compound & symmetry & system & functional & result \\
\hline
BaHgAsF & P4/nmm & on the lattice of BaCdAsF & DFT (PBEsol) & calculated band gap E$_{g}$ 0.0 eV \\
InNiPdMg & F$\bar{4}$3m, no. 216 & - & DFT-LDA & calculated band gap E$_{g}$ 0.0 eV \\
CrWZrC & P$\bar{6}$m2, no. 187 & - & DFT (PBEsol) & D(E) averaged from about 0.2 eV below to about 0.2 eV above E$_{F}$ 0.998 states/eV per atom \\
NiZr$_{2}$GeSi & C2/m, no. 12 & (001) in-plane biaxial strain of +1.2% & DFT (PBEsol) & calculated band gap E$_{g}$ 0.0 eV \\